PET-MAD-S 1.6 (machine-learned potential) gives the GaRu2V2(001) surface (Cmcm, #63) (film thickness 8.3 Å) a surface energy of 2.34 J/m2.
r²SCAN gives the (010) surface of Zr2VCN2 (Imm2) (4.5 Å film) (remark: doubtful: it includes the strain energy of another functional's geometry) a surface energy of 1.39 J/m2.
HISS predicts that the LuPb2(100) surface (I4/mmm, #139) (film thickness 9.6 Å) (remark: doubtful: it includes the strain energy of another functional's geometry) has a surface energy of 0.78 J/m2.
r2SCAN+rVV10 gives the BiCuMnSe3(010) surface (P21/m, #11) (film thickness 5.9 Å) (remark: not the ground state; doubtful: it includes the strain energy of another functional's geometry) a surface energy of 0.62 J/m2.
GGA-PBEsol predicts that the MgNi2Si2Y(10-10) surface (P-3m1, #164) (film thickness 17.4 Å) has a surface energy of 2.15 J/m2.
PBEsol+SOC gives the (001) surface of UPt (Cmcm) (9.9 Å film) a surface energy of 1.70 J/m2.
LDA predicts that the MoNb6(100) surface (C2/m, #12) (film thickness 15.3 Å) (remark: doubtful: it includes the strain energy of another functional's geometry) has a surface energy of 2.78 J/m2.
AM05 predicts that the In2NTi2(11-20) surface (R-3m, #166) (film thickness 6.2 Å) (remark: doubtful: it includes the strain energy of another functional's geometry) has a surface energy of 1.47 J/m2.
LDA predicts that the AgLaOSe(100) surface (P4/nmm, #129) (film thickness 10.2 Å) (remark: doubtful: it includes the strain energy of another functional's geometry) has a surface energy of 0.98 J/m2.
r2SCAN+D4 predicts that the (001) surface of BaZnCl4 (Pbcn) (3.4 Å film) has a surface energy of 0.29 J/m2.
r²SCAN predicts that the (100) surface of ZrFeNiSi2 (I-4m2) (3.7 Å film) has a surface energy of 2.35 J/m2.
r2SCAN+SOC predicts that the CuTa2W(110) surface (P4/mmm, #123) (film thickness 4.6 Å) has a surface energy of 2.57 J/m2.
GGA-PBEsol predicts that the (101) surface of OsAl2 (I4/mmm) (8.9 Å film) has a surface energy of 2.66 J/m2.
HSE gives the FeGeNb(001) surface (Pnma, #62) (film thickness 10.5 Å) (remark: doubtful: it includes the strain energy of another functional's geometry) a surface energy of -0.11 J/m2.
TM gives the AgAu6In3(010) surface (P21/m, #11) (film thickness 4.6 Å) (remark: doubtful: it includes the strain energy of another functional's geometry) a surface energy of 0.99 J/m2.
r²SCAN predicts that the Co3Si4Zr2(110) surface (Cmce, #64) (film thickness 9.6 Å) has a surface energy of 2.33 J/m2.